* tetragonal IrNiCu4 (space group #123): DFT-r2SCAN formation energy from the elements 0.10 eV/atom